lithium chromium pyrophosphate in P2₁ / r2SCAN+U shifted to the HSE06 gap / principal refractive index at 589 nm (axis inclined 41° to c) 1.66 / refractive index for 589 nm light polarised parallel to the b-axis 1.69 / real part of the refractive index at 589 nm with the electric field 22° off the a axis 1.70
IrMgRhV in P4mm / r2SCAN / interband imaginary permittivity ε″ at 3 eV 21 / interband imaginary permittivity ε″ at 5 eV 9.4
La5Si3N in I4/mcm / r2SCAN / volume per atom 26.5 Å³/atom
MgPdPtZn in I-4m2 / r2SCAN / calculated band gap Eg 0.00 eV
RbNa3Tl2I6 in C2/m / r2SCAN+rVV10 / calculated direct band gap 3.42 eV / calculated Eg^SOC 2.97 eV
Br₆HfNi in P3̄1c / r2SCAN+U+rVV10 / electron density-of-states effective mass 24 m_e / effective conduction band density of states (300 K) 2.9e+21 per cm³ / spacing of the two lowest conduction bands in the spin channel of the CBM 0.00 eV / mh 3.1 m_e / density of states effective mass of holes 10 m_e / effective valence band density of states (300 K) 8.3e+20 per cm³
FeIrO₆Ti in P3̄1c / r2SCAN+U / Vzz(Fe) -0.44 ×10²¹ V/m² / (Vxx − Vyy)/Vzz at the Fe site 0.00 / Vzz(Ti) 0.17 ×10²¹ V/m² / (Vxx − Vyy)/Vzz at the Ti site 0.00 / magnitude of CQ(Ti) 0.990 MHz / max. NQR freq. (Ti) 0.212 MHz
Ca₄LaMg₅ in P4/mmm / r2SCAN / La 5d PDOS per atom integrated over occupied states 2.9 / La 5d-band center vs. EF (occupied states) -1.04 eV / La 4f PDOS per atom integrated over occupied states 0.1 / La 4f-band center vs. EF (occupied states) -0.55 eV
Br₆InK₂Pu in P2₁/c / HSE06 / calculated band gap Eg 2.60 eV
C₁₆H₂₀N₆O₈Zn in P1̄ / r2SCAN+rVV10 / E_above_hull 169 meV atom⁻¹ / atomisation energy per atom 4.81 eV atom⁻¹ / crystal density 1.91 g/cm³
AlAu₅Mn in P4/mmm / r2SCAN / d ln μ/d ln V of the magnetic moment μ 0.20 / K 129 GPa
double perovskite Ba₂O₆SbY / r2SCAN / electron density-of-states effective mass 0.43 m_e / effective conduction band density of states (300 K) 7.2e+18 per cm³ / spacing of the two lowest CBs 0.48 eV / mh 2.2 m_e / density of states effective mass of holes 7.2 m_e / effective valence band density of states (300 K) 4.8e+20 per cm³
C₄H₅DyN₂O₇S in P2₁/c / r2SCAN+rVV10 / Dy 5d PDOS per atom integrated over occupied states 1.2 / occupied Dy 5d band centre relative to the VBM -4.50 eV / C 2p PDOS per atom integrated over occupied states 2.4 / occupied C 2p band centre relative to the VBM -5.52 eV / O 2p PDOS per atom integrated over occupied states 4.8 / occupied O 2p band centre relative to the VBM -3.74 eV
CuNi₆Ru in P4/mmm / r2SCAN / elastic constant C11 285 GPa / elastic constant C12 164 GPa / elastic constant C13 182 GPa / elastic constant C33 278 GPa / elastic constant C44 138 GPa / elastic constant C66 124 GPa
MnO₈SbSn₂ in Cmmm / r2SCAN+U / ∂Eg/∂p 20.8 meV/GPa / calculated dE_g/d ln V -4.37 eV / calculated derivative of the smallest direct gap with respect to ln V -4.48 eV / d ln μ/d ln V of the magnetic moment μ 0.22 / K 210 GPa
MnMo₅ in Cmmm / r2SCAN / volume per atom 15.2 Å³/atom